At the LDA level, ScYAl2O6 (P-3m1) (-3% biaxial strain in the (0001) plane) shows a hole effective mass (harmonic mean over directions) of 1.188 m0.

According to PBE, ScRe₅Sn₂C₂ (#139) has a mean atomic volume of 14.9 Å3/atom.

According to HSE06@PBE, Zn3Se2S (Imm2) has a theoretical energy band gap of 2.35 eV.

At the LDA level, CdInAlO4 (Imma) shows an electron effective mass of 0.21 m0.

According to PBE, IrCoGe (#194) has an electronic density of states near the Fermi level (within about 0.2 eV) of 0.691 states/eV per atom.

At the HSE06@PBE level, ordered ZnS₀.₅Se₀.₅ (#46) shows a theoretical energy band gap of 2.46 eV.

Measurements on unstrained ZnS (phase not stated) find a hole mass of 0.57 m_e (average weighted mass). At the LDA level, 15R-zinc sulfide (under biaxial strain of -3% in the (0001) plane) shows a hole effective mass (harmonic mean over directions) of 0.380 m0.

According to PBE, Zn₃GeO₄ (#8) (keeping the Sn₃GeO₄ lattice) (remark: doubtful) has an electronic density of states near the Fermi level (within about 0.2 eV) of 0.071 states/eV per atom.

At the PET-OMat-S (machine-learned potential) level, La2AuCoSb4 (P-4m2) shows a formation energy per atom of -0.66 eV/atom.

According to PBEsol, MnCoPd3Ni3 (P-4m2) (-2% uniaxial strain along [001]) has a net magnetic moment μ of 1.07 μB per atom.

According to MACE-MPA-0 (machine-learned potential), TaNb₂C₃ (#164) (under biaxial strain of +0.8% in the (0001) plane) has an E(ε) − E(0) of 2.578 meV atom⁻¹ and a mean in-plane stress σ_∥ (positive = tensile) of 4.516 GPa.

At the LDA level, ordered MoS₁.₇₅Se₀.₂₅ (#156) (under biaxial strain of -1% in the (0001) plane) shows a hole effective mass (harmonic mean over directions) of 0.991 m0.